rhombohedral IrCu₅ (R32) ((101̄0) biaxial strain, ε_∥ = -2.25%, ε_⊥ = 0) was studied in r2SCAN, where its density of states N(E) averaged over approximately E_F ± 0.2 eV equals 0.423 states/eV per atom and its ⟨σ_∥⟩ (tension positive) equals -10.67 GPa. orthorhombic Sn₃Si₆C (Imm2) ((001) biaxial strain, ε_∥ = +1%, ε_⊥ = 0) was studied in r2SCAN (remark: doubtful: the k-mesh, or the interpolation on it, may be too coarse), where its density of states N(E) averaged over approximately E_F ± 0.2 eV equals 0.129 states/eV per atom. Rh6ZnPt (Cmmm) was studied in r2SCAN, where its density of states N(E) averaged over approximately E_F ± 0.2 eV equals 1.024 states/eV per atom. tetragonal BaLuCuAlO₅ (P4mm) (using the BaLuCuFeO₅ cell parameters) was studied in LDA, where its density of states N(E) averaged over approximately E_F ± 0.2 eV equals 0.092 states/eV per atom.